formula; case; method; remark; E_a,rev (from separately adsorbed products) [eV]
reaction Mo(C6H6)* → Mo(cyclo[CCHCHCHCHCH])* + H* on Si-terminated Mo3Si(110) precovered with 17.7 Si per nm²; slab area 1.35 × 10⁻¹⁴ cm² per cell; r2SCAN+rVV10//rev-vdW-DF2; "the same calculation in rev-vdW-DF2 missed its lab check on clean surfaces' barriers; the surface itself rearranges; the layer rearranges into a lower form than its reference; the barrier may be far too high, as the path may not begin at the reactant's lowest pose; the search may have missed a lower arrangement of the layer; the barrier may be too low, as DFT didn't follow the whole path"; 2.19